DFT results

(2×1) reconstruction of clean Si(001), band of the bend of CH bonded to three Si (2 modes per cell) at the reacting site after the step PH3(g) → PH2* + H* (at the two atoms of one dimer (bare Si and bare C)), cell area 2.4 nm² by r2SCAN+rVV10 (remark: the product may have lower forms) -> mean harmonic wavenumber weighted by IR intensity 961 cm^-1, harmonic wavenumber after deuteration (H → D) 735 cm^-1
cubic aluminum antimonide (F$\bar{4}$3m), 1/6[11$\bar{2}$](111) slip, glide set, biaxially compressed by 2% parallel to the slip plane by HSE06 on r2SCAN geometries (remark: not checked against measurements) -> unstable stacking fault energy γ$_{usf}$ with relaxation only normal to the slip plane 1223 mJ/m², γ-surface energy at the full slip vector, atoms relaxed only perpendicular to the slip plane 21.6 mJ/m²